Task: estimate the LDA result for AgCuO₄Y₂ (P-6m2, #187).
Answer: calculated smallest direct gap 2.551 eV

Task: estimate the MACE-MPA-0 (machine-learned potential) result for As₂FeY₆ (P-62m, #189).
Answer: volume 24 Å³/atom

Task: estimate the HSE06 result for Be₂MgTe₆Zn₃ (P3m1, #156).
Answer: formation energy -0.6 eV/atom

Q: What does r²SCAN give for Ta₈V (I4/mmm, #139)?
A: The density is 15.73 g/cm³, the mean distance to the nearest neighbour is 2.802 Å, the lattice constant a is 9.828 Å, the lattice constant c is 3.275 Å and the mean distance from the Ta site to its 8 nearest neighbours is 2.844 Å.